Simulation summary

Compound  Symmetry  Case  Theory  Remark  Result
Al8Mn5  R3m  Ni_Mn center (next to 8 Al and 4 Mn), substituted fraction x = 1/10  optB88-vdW  -  mean density of states in a window of roughly ±0.4 eV centred on EF 0.655 states/eV per atom; net spin magnetic moment per cell 0.022 Bohr magnetons; largest atomic spin magnetic moment 0.011 Bohr magnetons
Al3Ir2La  Cmcm  Al_La^{×} center, periodic cell with 24 atoms  r2SCAN+SOC  -  mean density of states in a window of roughly ±0.4 eV centred on EF 0.425 states/eV per atom
Te3As4  R-3m  V_As^{×} center (6-fold site), periodic cell with 49 atoms  HSEsol  doubtful  mean density of states in a window of roughly ±0.4 eV centred on EF 0.236 states/eV per atom
ordered TiW0.5Mo0.5S4  Imm2  -  r2SCAN+D3(BJ)  doubtful: the average over energy may be far from the value at the Fermi level itself, and can even change the other way  mean density of states in a window of roughly ±0.4 eV centred on EF 0.271 states/eV per atom